Simulation summary

Task: estimate the transition-state theory on optB88-vdW//r2SCAN+rVV10 result for the reaction Hf(NEtMe)4 → HfC12H32N4(H)* (in which the surface's O-H bond parts, with what it took from the surface in brackets; Hf(NEtMe)4 = tetrakis(ethylmethylamido)hafnium) on amorphous HfO2 surface bearing 6.7 OH groups per nm² (cell footprint 1.19 nm², gas pressure set to 10 Pa) (remark: r2SCAN+rVV10 missed its lab check on sticking probabilities; crowded by its periodic images; includes a rearrangement of the surface; one patch of a glass that a learned potential made; with estimated vibrations).
Answer: log10 of the rate constant of the reaction from the adsorbed state in s⁻¹ (250 °C) 8.1